Simulation summary

formula & symmetry & system & method & remark & result & experiment \\
\hline
Th2S3F2 & Ia-3d & - & DFT (r2SCAN) & - & magnetic moment 0.00 μB/atom & - \\
monoclinic YbOs2P2 & P21/m & - & DFT (r2SCAN) & the magnetic order is undecided & magnetic moment 0.03 μB/atom & - \\
hexagonal SrBe3O4 & P6322 & - & DFT (r2SCAN) & - & density 3.65 g/cm³; energy above competing phases -9 meV/atom; cohesive energy 6.06 eV/atom & - \\
BeMoO4 & I-4 & - & hybrid DFT (HSE06) & - & calculated least direct gap 5.62 eV; calculated band gap with spin-orbit coupling 5.62 eV & - \\
monoclinic LiAlGe2N4 & Pc & - & DFT (r2SCAN) & - & shear modulus 106 GPa; Young's modulus 262 GPa & - \\
monoclinic Sc6Mg6ReAu11Sn12 & Pm & - & DFT (r2SCAN) & - & formation energy -0.56 eV/atom & - \\
rhombohedral RbHf3NbN5 & R3m & - & DFT (r2SCAN) & - & formation energy -1.48 eV/atom & - \\
orthorhombic Cs2Cu2SnSe2S2 & Ima2 & - & r²SCAN+rVV10 & - & shear modulus 15 GPa; Young's modulus 39 GPa & - \\
Mg3TeSe2 & Immm & - & r²SCAN+rVV10 & - & bulk modulus 61 GPa & - \\
orthorhombic Rb2LuScO4 & Pmma & - & hybrid DFT (HSE06) & - & calculated least direct gap 5.09 eV & - \\
orthorhombic Ga3AsSe3 & Pmm2 & - & r²SCAN+rVV10 & - & magnetic moment 0.00 μB/atom & - \\
triclinic Y8SiTe7Br2 & P-1 & (-121) face & DFT (r2SCAN) & - & adsorption energy of whole H2 in r2SCAN -0.23 eV & - \\
cubic BaTa2O6 & Fm-3m & - & hybrid DFT (HSE06) & - & calculated band gap 3.45 eV & BaTa2O6 (orthorhombic): band gap = 4.1 eV \\
trigonal Sc3HfC2 & P3m1 & - & DFT (r2SCAN) & - & volume 17.2 Å³/atom & - \\
monoclinic Ca2AlTaO6 & P21/c & - & DFT (r2SCAN) & - & volume 11.1 Å³/atom & - \\
CsZn2ScS4 & P-3m1 & - & r²SCAN+rVV10 & - & volume 22.5 Å³/atom & - \\